Simulation summary

Hg₂TeF₅ (#8) | r2SCAN+rVV10 | theoretical density 7.06 g/cm^3 | energy relative to the most stable decomposition products 15 meV/atom | E_coh per atom 2.78 eV per atom | Fermi-level density of states 0.05 per eV per atom
Ta₇Fe₉Sb₈ (#111) | r2SCAN meta-GGA | theoretical density 11.05 g/cm^3 | E_coh per atom 5.03 eV per atom
TiNb2Sn (P42/mmc) | r2SCAN meta-GGA | theoretical density 7.92 g/cm^3 | energy relative to the most stable decomposition products 44 meV/atom | E_coh per atom 5.45 eV per atom | Fermi-level density of states 1.15 per eV per atom
RhSiSe (#61) | r2SCAN+rVV10 | theoretical density 6.91 g/cm^3 | energy relative to the most stable decomposition products 7 meV/atom | E_coh per atom 5.12 eV per atom